According to r²SCAN+rVV10, bis(cyclopentadienyl)dihydridomolybdenum adsorbed on clean W(110) (1.13 nm² cell) (remark: the adsorbed molecule has a nearly broken bond) has a shortest adsorbate–surface Mo–W distance (Mo of the adsorbate, W of the surface) of 2.56 angstrom, a shortest adsorbate–surface C–W distance (C of the adsorbate, W of the surface) of 2.13 angstrom, a shortest adsorbate–surface H–W distance (H of the adsorbate, W of the surface) of 1.91 angstrom, a largest Mo-C bond stretch on adsorption of 105 % and a Bader charge of the adsorbate of -1.54 e.
At the HSE06 level, Sb-doped, O-deficient tetragonal Hf₀.₅Zr₀.₅O₂ (P42/nmc) with Sb on 12.5% of cation sites and compensating vacancies on 3.12% of O sites (stress-free, one quasi-random Hf14Zr14Sb4O62 cell) (remark: not checked against measurements; the tetragonal cell is distorted, and is tetragonal only on average) shows a theoretical bandgap (counting any defect levels) of 3.87 eV.
At the RPBE ΔSCF on r²SCAN+rVV10 geometries level, a C atom (in C5H5; bonded to H and 2 C, and to Ru of the surface; C-C 1.42 to 1.46 Å, C-surface Ru 2.40 Å; one of 2 alike) of the adsorbed product of the step RuCp2 → Ru(C5H5)* + C5H5* on Ru(0001) with a quarter monolayer of atomic oxygen adsorbed at hcp hollows in a (2×2) arrangement (coverage 0.99 per nm²) (remark: not checked against measurements; the product may have lower forms) shows a C 1s core-electron binding energy shift (ΔCEBE) from C attached to H, 2 C and Ru in an isolated RuCp2 molecule after adding the work function of the surface without adsorbate of -0.68 eV.
According to HSE06 on r²SCAN geometries, an O atom (bonded to 2 In, 1 Ga and 1 Zn; 3.60 Å from the defect) at an O vacancy (charge +2; the missing O was bonded to 3 In; nearest metals In at 2.3 Å, In at 2.5 Å, In at 3.0 Å, In at 3.2 Å and In at 3.3 Å) in In-Ga-Zn oxide (amorphous, 5:1:6 metal atomic ratio) (remark: such values missed their lab check; a learned potential made the glass; includes a lasting rearrangement of the glass) has a ¹⁷O NMR quadrupolar coupling parameter C_Q of 1.73 MHz.
According to optB88-vdW//r²SCAN+rVV10, tricarbonyl(trimethylenemethane)ruthenium adsorbed on a full inhibitor layer of butanal (bound by butanal → C4H7O* + ½ H2; 5.9 per nm²), less one molecule per cell, on clean Mo(110) (1.54 nm² cell) (remark: not checked against measurements) has a molecular ΔE_ads (negative for binding) of -0.48 eV.
According to r2SCAN, a nearest-neighbor Au_Si–C_Si pair in diamond cubic elemental silicon (space group Fd3̄m) (charge +1, Cs but nearly C3v symmetry) has an average distance between the defect C and its 3 neighbouring Si atoms in a supercell of 64 lattice sites sampled at a single k-point of 1.959 angstrom and a net μ_spin of 0 μ_B.
According to HSE06, a nearest-neighbor Vac_C–Vac_Si pair in 4H-carborundum (4H polytype, charge +1, spin 3/2, on the hexagonal site of C and the hexagonal site of Si, about C3v symmetry, nucleus: Si with 4 C at 1.88 to 1.89 Å, 4.61 Å from the atom with the most spin, mean of 3 alike) (remark: a state with opposed spins is lower; not HSE06's ground state) has a N↑ − N↓ in the atom's Voronoi cell of 0.006 electrons, a net s-electron spin within the atom's projector augmented-wave sphere of 0.001 electrons, a spin-up minus spin-down p occupation in the atom's PAW sphere of 0.003 electrons and a d-orbital spin population in the atom's PAW sphere of 0.001 electrons.
According to r²SCAN+rVV10//rev-vdW-DF2, Cp–SiH₂ bond scission in adsorbed cyclo[CH(SiH₂)CHCHCHCH] on Ni-terminated δ-Ni₂Si(100) (both fragments adsorbed, axes b < a < c) (remark: not checked against measurements) has a reaction energy E_rxn, non-interacting separate adsorbates of 0.27 eV.